Task: estimate the DFT-HSE06 result for B1 Co2 Si1 Zr1 (space group I4mm).
Answer: D(E) averaged from about 0.2 eV below to about 0.2 eV above EF 0.301 states/eV per atom, G_Hill 154.9 GPa, VRH-averaged elastic modulus E 378.0 GPa, C11 410.0 GPa, C12 147.4 GPa and C13 142.1 GPa

Task: estimate the HSE06+D3(BJ) result for 1T-NbTe2 (under 1 GPa pressure).
Answer: D(E) averaged from about 0.2 eV below to about 0.2 eV above EF 0.484 states/eV per atom and average vF 5.994 10⁵ m/s

Task: estimate the DFT (LDA) result for C4 Ge1 Si3 Sn2 (space group R3m) (under 3 GPa pressure).
Answer: D(E) averaged from about 0.2 eV below to about 0.2 eV above EF 0.117 states/eV per atom

Q: What does MS-PBEl give for PtNiSi2 (space group Pmn21)?
A: The D(E) averaged from about 0.2 eV below to about 0.2 eV above EF is 0.281 states/eV per atom.

Task: estimate the DFT-PBEsol result for ordered Ti0.25Hf0.75 (space group P4/mmm).
Answer: D(E) averaged from about 0.2 eV below to about 0.2 eV above EF 1.672 states/eV per atom, average vF 3.103 10⁵ m/s, direction-averaged ωp 5.848 eV, intraband plasma frequency ωp (E ∥ ab) 5.349 eV, c-axis Drude plasma frequency 6.736 eV and orientation-averaged ρλ product 6.006 10⁻¹⁶ Ω m²

Task: estimate the AM05 result for Ba1 Ca4 Cd1 (space group P4/mmm) (+3% biaxial strain parallel to (001), zero out-of-plane strain).
Answer: D(E) averaged from about 0.2 eV below to about 0.2 eV above EF 1.037 states/eV per atom, strain energy per atom 10.68 meV per atom and ⟨σ∥⟩ (tension positive) 1.502 GPa

Task: estimate the DFT-r2SCAN result for Ag4 Rh1 (space group I4/m) (-1.2% axial strain in the [001] direction).
Answer: D(E) averaged from about 0.2 eV below to about 0.2 eV above EF 0.411 states/eV per atom, strain energy per atom 0.454 meV per atom and uniaxial normal stress (compression negative) -0.719 GPa

Task: estimate the MS2 result for Ag1 Cu2 Pd1 (space group P4/mmm).
Answer: D(E) averaged from about 0.2 eV below to about 0.2 eV above EF 0.261 states/eV per atom

Task: estimate the WC result for Ca1 Pt2 Sc1 Ta1 (space group I-4m2).
Answer: D(E) averaged from about 0.2 eV below to about 0.2 eV above EF 0.566 states/eV per atom

Task: estimate the r2SCAN+rVV10 result for Al4P3As (space group R-3m).
Answer: D(E) averaged from about 0.2 eV below to about 0.2 eV above EF 0.246 states/eV per atom

Q: What does HSEsol+SOC give for Co2AlGe2 (space group P-3m1)?
A: The D(E) averaged from about 0.2 eV below to about 0.2 eV above EF is 0.249 states/eV per atom.

Q: What does r2SCAN+SOC give for Al1 Cr1 (space group Pm-3m) (remark: not the ground state)?
A: The D(E) averaged from about 0.2 eV below to about 0.2 eV above EF is 0.324 states/eV per atom, the highest spin moment of any atom is 2.858 Bohr magnetons and the magnitude of the largest atomic orbital magnetic moment is 0.006 Bohr magnetons.

Task: estimate the PBEsol+SOC result for Hf3SnH (space group Pm-3m).
Answer: D(E) averaged from about 0.2 eV below to about 0.2 eV above EF 0.931 states/eV per atom

Task: estimate the DFT (LDA) result for B3 V2 (space group Cmcm).
Answer: D(E) averaged from about 0.2 eV below to about 0.2 eV above EF 0.399 states/eV per atom

Task: estimate the mBEEF result for isoferroplatinum (FePt3) (+3% axial strain in the [110] direction) (remark: not the ground state).
Answer: D(E) averaged from about 0.2 eV below to about 0.2 eV above EF 0.838 states/eV per atom, average vF 4.026 10⁵ m/s, spin polarization near the Fermi level -22.17 %, highest spin moment of any atom 3.497 Bohr magnetons, strain energy per atom 8.445 meV per atom and uniaxial normal stress (compression negative) 5.886 GPa
As measured, unstrained FePt3 (Pm-3m) has an ordered moment of 3.3 μB (for Fe).

Q: What does DFT-HSE06 give for Al4 Ti1 Y1 (space group F-43m)?
A: The D(E) averaged from about 0.2 eV below to about 0.2 eV above EF is 0.339 states/eV per atom, the G_Hill is 73.07 GPa, the VRH-averaged elastic modulus E is 176.0 GPa, the C11 is 210.3 GPa, the C12 is 43.84 GPa and the C44 is 66.98 GPa.